DFT results

With r²SCAN, we obtain for hexagonal AlNNbTi (P-6m2) a density of states within about 0.4 eV of the Fermi level of 0.429 states/eV per atom.
Calculations on the (001) surface plane of tetragonal Rh2Ru (I4/mmm) (5.7 Å film) with PBEsol yield a work function of 4.87 eV.
Calculations on the (010) surface of Al2AsSb (Amm2) (8.1 Å film) with N12-SX yield a density of states within about 0.2 eV of the Fermi level of 0.309 states/eV per atom.
Calculations on Br_S in tetragonal BeCd3S4 (I-42m) (12.5% Br) with HSE06 yield a computed widest gap near the Fermi level of 2.384 eV and a computed gap between filled and empty levels of 0.000 eV.
With HSE06, we obtain for neutral V_Be in tetragonal BeCu2I4 (I-42m) (35-atom cell) (remark: doubtful) a net spin moment of the cell of 2 μB.
With LDA, we obtain for Cd_In in tetragonal BaInMgPt2 (I-4m2) (1 in 5) a density of states within about 0.4 eV of the Fermi level of 0.456 states/eV per atom.
With HSE06, we obtain for the (10-10) surface plane of trigonal CdCo2F6 (P-31m) (17.9 Å film) (remark: doubtful: the cells may be in different spin or electronic states, so their differences needn't come from the stated change) an ionization energy of 6.73 eV.
With PBEsol, we obtain for neutral V_Sb (next to 1 Al and 3 In) in triclinic Al2AsInSb2 (P1) (48-atom cell) a computed gap between filled and empty levels of 0.000 eV.
Calculations on VMo2CrN4 (P-6m2) with mBEEF yield a density of states within about 0.2 eV of the Fermi level of 0.468 states/eV per atom.
Calculations on S_C in tetragonal AgCRuY2 (P4/mmm) (1 in 6) with r²SCAN yield a density of states within about 0.4 eV of the Fermi level of 0.407 states/eV per atom.
With PET-MAD-S 1.6 (machine-learned potential), we obtain for the (11-20) surface plane of rhombohedral AlAuSr2 (R3m) (9.0 Å film) a surface energy of 0.68 J/m².
With r²SCAN, we obtain for orthorhombic B3Hf2 (Cmcm) a computed band gap of 0.00 eV.
With r²SCAN+D3(BJ)-ATM, we obtain for the (11-20) surface plane of rhombohedral In5N3P2 (R3m) (3.7 Å film) a surface energy of 0.73 J/m².
With r²SCAN+D3(BJ), we obtain for Ta3NbSn2O12 (P1) a volume of 12.8 Å³ per atom.
With HSE06, we obtain for neutral V_Sb (site 3 of 5) in orthorhombic Al3Ga3PSb5 (Pmm2) (24-atom cell) a computed gap between filled and empty levels of 0.000 eV.
With r²SCAN, we obtain for the (111) surface plane of cubic Ni2Si (Fm-3m) (6.1 Å film) a computed band gap of 0.00 eV. As measured, bulk Ni2Si (Pnma) has a band gap of 0 eV (metallic, no gap).